Calculated properties

Compound & Symmetry & System & Theory & Net spin on all the N atoms [electrons] & Net spin on all the Rh atoms [electrons] & Net spin on all the Si atoms [electrons] \\
\hline
beta-Si3N4 & P63/m & Rh on Si's site, charge -2, spin 3/2, about Cs symmetry & r2SCAN on HSE06 geometries & 0.82 & 2.02 & 0.17 \\